DFT results

| Crystal | Space group | Method | Density of states within about 0.2 eV of the Fermi level [states/eV per atom] |
|---|---|---|---|
| Nb8Ga | Fmmm | mBEEF | 0.900 |
| rhombohedral ordered In0.5Ga1.5NAs | R3m, #160 | r2SCAN+SOC | 0.173 |